Formula; Symmetry; Theory; Remark; Result
HfZrTiN3; P3m1; SCAN; -; DOS within ~0.2 eV of EF 0.344 states/eV per atom
Mn3Al; Fm-3m; WC; not the ground state; "DOS within ~0.2 eV of EF 1.224 states/eV per atom; average Fermi velocity 1.419 10⁵ m/s; spin polarization near EF 59.49 %; largest single-site spin moment (m_max) 2.709 μ_B"